## amorphous InGaZnO4, In atom (bonded to 5 O; 3.83 Å from the defect) at interstitial H (charge +1; as a hydroxyl; nearest metals In at 2.4 Å, In at 2.6 Å, Ga at 2.9 Å, In at 3.0 Å and Ga at 3.1 Å)
r²SCAN results
remark: not checked against measurements; a learned potential made the glass; without the cell's charged background, about 0.2 eV higher per unit of positive charge; with the core hole its sign may differ
In 1s XPS binding energy shift (initial-state approximation) referenced to the mean of all In sites in the defect-free film: -0.36 eV
initial-state contribution to the In 1s binding energy shift, referenced to the same atom with no defect present: 0.04 eV